Computed values

Calculations on NiCuAl2 intermetallic (Imm2, No. 44) (+1% biaxial strain in the (001) plane) with EAM (force field) (remark: doubtful: it relaxed to a cell whose proportions differ from the given one's by over 8%) yield an E_strain of 0.882 meV atom⁻¹ and an average of the two in-plane principal stresses (tension taken as positive) of 0.964 GPa.
With r2SCAN+D3(BJ), we obtain for C2H6S6 (P21/c, No. 14) a V/N of 16.5 Å^3/atom.
With PET-MAD-S 1.6 (machine-learned potential), we obtain for HfTiCu intermetallic (P4/nmm, No. 129) an incompressibility of 113 GPa.
Calculations on AgGa2IS3 (Cm, No. 8) with r2SCAN yield an incompressibility of 40 GPa.